{"formula": "reaction cyclo[C(C)CCHC(CC)CHCH]* → CCHC(CC)CHCHCC* on Ru(0001) precovered with 9.8 O per nm²", "case": "slab area 1.02 × 10⁻¹⁴ cm² per cell", "xc": "optB88-vdW//rev-vdW-DF2", "remark": "the same calculation in rev-vdW-DF2 missed its lab check on clean surfaces' barriers; the layer rearranges into a higher form than its reference, and a lower one may exist", "forward barrier Ea,fwd, referenced to the adsorbed reactant [eV]": 1.17}
{"formula": "loss of one O atom from adsorbed OSiO to the surface, forming SiO* and O*, on Si-terminated Mo3Si(110)", "xc": "r2SCAN+rVV10//rev-vdW-DF2", "remark": "the same calculation in rev-vdW-DF2 missed its lab check", "forward barrier Ea,fwd, referenced to the adsorbed reactant [eV]": 1.02}